According to rSCAN, willemite-II silicon nitride has an energy relative to the P63/m structure of 100.4 meV/atom.
At the PET-OMAD-S (machine-learned potential) level, gamma-Ge3N4 (space group Fd-3m) shows an energy relative to the P63/m structure of 47.95 meV/atom.
According to PBEsol, Sn3N4 (space group I-43d) has an energy relative to the P63/m structure of 7.36 meV/atom.